4H-SiC (P63mc), point defect Li_Si, 4H polytype, quasi-cubic (k) Si site, neutral, 3 unpaired electrons, 1e20 defects/cm³, averaged over directions | PBEsol (partly with r2SCAN force constants) + T-matrix and Boltzmann transport (remark: the same calculation in r2SCAN missed its lab check; leaves out scattering by the defect's spin or reorientation; the change in the bonds probably reaches beyond the atoms calculated; from a small supercell, whose images affect the defect strongly) | κ_ph at T = 200 K: 289 W/m·K | κ_ph at T = 400 K: 133 W/m·K | κ_ph at T = 600 K: 91.9 W/m·K